First-principles data

Within rev-vdW-DF2, one Sn atom on free-standing monolayer 1H-TaS2 with one S vacancy in the upper face (at the transition state for passing through) is found to have a height above the sheet's mid-plane of -0.74 Å, a Bader charge of Sn of 0.44 e, a Hirshfeld moment of Sn of 0.00 μB, a net spin moment of 0 μB, a shortest Sn-S distance of 2.30 Å and a shortest Sn-Ta distance of 2.59 Å.
Within r2SCAN+rVV10, one silver atom on free-standing monolayer 1H-WSe$_2$ with one tungsten vacancy (TS for passing through the sheet) is found to have a height above the sheet's mid-plane of -0.15 Å, a Bader charge of Ag of 0.34 e, a Hirshfeld moment of Ag of 0.04 μB, a net spin moment of 1 μB, a shortest Ag-Se distance of 2.65 Å and a shortest Ag-W distance of 3.20 Å.
isolated W atom on defective free-standing ML 1T-HfSe$_2$ (one V_Se, upper Se sublayer) (TS for passing through the sheet) was studied in r2SCAN+rVV10, where its height above the sheet's mid-plane equals -0.88 Å, its Bader charge of W equals 0.24 e, its shortest W-Se distance equals 2.35 Å, its shortest W-Hf distance equals 2.70 Å and its deformation energy of the sheet equals 3.83 eV.
single Ga atom on freestanding 1H-WSe$_2$ monolayer with one Se vacancy in the top Se layer (adsorption from the upper side, relaxed) was studied in r2SCAN+rVV10 (remark: this method missed its lab check), where its height above the sheet's mid-plane equals 1.94 Å.